Calculated properties

Compound	Symmetry	Case	Method	Remark	Result
ZnInGaO4	R3m	K on In's site	DD-RSH-CAM	the host's gap may be too wide	acceptor ionization energy (0/-) 1.09 eV; E<sub>CBM</sub> - E(0/-) 3.38 eV; E(-/2-) - E<sub>VBM</sub> 2.40 eV; E<sub>CBM</sub> - E(-/2-) 2.06 eV
amorphous SiO2 with 1.4 free OH per nm²	-	one impact of a neutral 50 eV Ar atom, incident at 30° from the normal, on a line that passes 1.84 Å from O 1.0 Å below the top and 1.53 Å from O 2.8 Å below the top, slab at 0 K, at the moment of the greatest force on the projectile	DFT (r2SCAN)	not checked against measurements; one trajectory, not a mean; a learned potential made the glass	potential energy referenced to the undisturbed surface and a distant projectile 19.56 eV
amorphous HfO<sub>2</sub> film surface with an areal OH density of 6.7/nm²	-	reaction HfCl4 → HfCl3* + Cl* at a full inhibitor layer of butylphosphonic acid (bound by BuPO3H2 + OH* → PC4H10O3* + H2O; 3.3 per nm²), less one molecule per cell,, surface cell area 1.19 nm²	r2SCAN+rVV10	not checked against measurements; an unconfirmed saddle; one patch of a glass that a learned potential made	apparent activation energy relative to the separated reactants -1.72 eV; ΔE‡ (from the adsorbed state) 0.12 eV; change in transition-state energy due to the inhibitor (inhibited − uninhibited, most favorable site on each) 0.55 eV
bare Ru(0001)	-	bis(ethylcyclopentadienyl)ruthenium adsorbed on a full inhibitor layer of pyridine (bound by pyridine → pyridine*; 2.5 per nm²), less one molecule per cell,, 1.57 nm² cell	r2SCAN+rVV10	not checked against measurements	adsorption energy for molecular (undissociated) adsorption, negative if favorable -1.27 eV